Computed values

When a surface Al atom (bonded to 3 O, and to O of the adsorbate; 0.4 Å above the adsorbate-free surface's top heavy atom) beside reacted hexafluoroacetylacetone (enol) (split into C5HF6O2 (on Al) and H (on O)) on bare α-Al2O3(0001) (coverage 0.73 per nm²) is calculated with PBEsol ΔSCF on r2SCAN+rVV10 geometries (remark: its lab check passed, but had no case like this; other products may be lower), the ΔEB(Al 2p3/2) relative to the substrate line is 0.82 eV.
We ran PBEsol ΔSCF on r2SCAN+rVV10 geometries on a surface Al atom (bonded to 6 Ni and 4 Al, and to F of the adsorbate; 0.1 Å above the adsorbate-free surface's top heavy atom) beside intact adsorbed TiF4 on bare NiAl(110) (coverage 1.08 per nm²) (remark: its lab check passed, but had no case like this) and found that its ΔEB(Al 2p3/2) relative to the substrate line is 0.54 eV.